Computed values

We ran r2SCAN + spin-orbit coupling on p-type transport in tungsten trioxide (Cmcm) and found that its thermopower S with 1e+18 carriers/cm³ at room temperature is 726 uV/K, its thermopower S with 1e+19 carriers/cm³ at room temperature is 528 uV/K, its thermopower S with 1e+20 carriers/cm³ at room temperature is 330 uV/K and its thermopower S with 1e+21 carriers/cm³ at room temperature is 135 uV/K.